DFT results

C16H11FO4 (space group P-1, No. 2)
functional: r²SCAN+rVV10
mean Bader basin volume (C): 9.8 Å³
mean Bader basin volume (H): 5.8 Å³
mean Bader basin volume (O): 15.3 Å³
mean Bader basin volume (F): 15.8 Å³

Ag6TiF12 (space group R-3)
functional: r2SCAN meta-GGA
magnetisation: 0.083 T
spin polarisation at Fermi level: -100 %

SrCaCuSb2 (space group Cmc21)
functional: r²SCAN+rVV10
formation energy: -0.85 eV per atom

C10H12I4N2Pb (space group P2_1/c, No. 14)
functional: r²SCAN+rVV10
hole density of states mass: 0.62 m_e
effective density of valence states at 300 K: 1.2e+19 per cm³
distance to the next valence band: 0.22 eV